r2SCAN gives the (110) surface plane of MnFeAl4 [P4/mmm] an Ead (intact H2, r2SCAN) of -0.16 eV.

r2SCAN predicts that the (10-10) surface of Sc3AlN2 [P63/mmc] has an Ead (intact H2, r2SCAN) of -0.10 eV.

r2SCAN gives the (221) surface plane of Ti3Zn2O [P4132] an Ead (intact H2, r2SCAN) of -0.39 eV.

r2SCAN gives the (31-2) surface plane of Zr4N5 [C2/m] an Ead (intact H2, r2SCAN) of -0.14 eV.

r2SCAN gives the (10-110) surface plane of Dy5S4 [R-3m] an Ead (intact H2, r2SCAN) of -0.15 eV.

r2SCAN predicts that the (10-14) surface of Y2AsTe [R-3m] has an Ead (intact H2, r2SCAN) of -0.18 eV.

r2SCAN predicts that the (10-10) surface plane of Ti2CSe [P63/mmc] has an Ead (intact H2, r2SCAN) of -0.25 eV.

r2SCAN predicts that the (112) surface of CaZn3Ga [I4mm] has an Ead (intact H2, r2SCAN) of -0.09 eV.